Simulation summary

formula & space group & case & functional & remark & result \\
\hline
trigonal HgMg2S4Zn & P3m1 & - & HSE06 & - & computed lowest direct band-gap energy E_dir 2.158 eV; directionally averaged hole effective mass (harmonic mean) 0.504 m_0 \\
hexagonal KSe2Ta & P63/mmc & - & MS2 & doubtful: it includes the strain energy of another functional's geometry & formation energy -1.0 eV per atom \\
cubic LaO12Ti7 & Im-3 & - & r2SCAN & doubtful: it includes the strain energy of another functional's geometry & formation energy -3.1 eV per atom \\
Ba2PbS3 & P-3m1 & P-3m1 order with 17% unlike pairs & r2SCAN & - & cell volume per atom 31 Å3/atom \\
hexagonal sodium hydride & P63/mmc & - & HSE06 & - & computed lowest direct band-gap energy E_dir 5.117 eV \\
hexagonal AlMnNb & P63/mmc & ferromagnetic order & RPA@PBEsol & doubtful: it includes the strain energy of another functional's geometry & formation energy -0.2 eV per atom \\
rhombohedral Bi2ITe & R-3m & ε_biax = -1.6% in the (0001) plane & SevenNet-l3i5+D3(BJ) (machine-learned potential) & - & E(ε) − E(0) 2.285 meV/atom; average in-plane stress (σ_xx + σ_yy)/2 (tensile > 0) -0.632 GPa \\
SnZn4Se5 & I-4m2 & - & PBEsol & - & cell volume per atom 25 Å3/atom \\
cubic sodium hexachlorostannate(IV) & Fm-3m & - & r2SCAN & - & m_e* 0.45 m_0 \\
triclinic C18H10Cl2 & P-1 & at a pressure of 1 GPa & r2SCAN+D3(BJ) & doubtful & m_e* 4.29 m_0 \\
hexagonal AlC2N2V3 & P-6m2 & - & PBEsol & - & density 5.400 g cm⁻³; mean nearest-neighbour distance 2.074 angstrom; a 2.807 angstrom; length of lattice vector c 10.45 angstrom; average of the 6 shortest interatomic distances from the Al site 2.067 angstrom \\
Na3LiO4 & Amm2 & - & SevenNet-0 (machine-learned potential) & without LO-TO splitting & maximum zone-center phonon frequency (no LO-TO splitting) 878 1/cm \\
Mg2SOCl2 & C2 & - & LDA & - & cell volume per atom 18 Å3/atom \\
tetragonal BCuHgSe4Zn & I-4 & uniaxially strained by +1% along [100], zero transverse strain & r2SCAN & - & m_e* 0.08 m_0 \\
PtSCl2 & P-1 & -2.4% biaxial strain in the (100) plane & r2SCAN+rVV10 & - & E(ε) − E(0) 2.675 meV/atom; average in-plane stress (σ_xx + σ_yy)/2 (tensile > 0) -0.716 GPa \\
rock-salt cadmium oxide & - & -3% strain applied along the [001] axis & optB88-vdW & - & DOS within ~0.2 eV of E_F 0.176 states/eV per atom; mean Fermi velocity ⟨v_F⟩ 2.213 10⁵ m/s; E(ε) − E(0) 5.749 meV/atom; uniaxial stress (tension positive) -4.630 GPa \\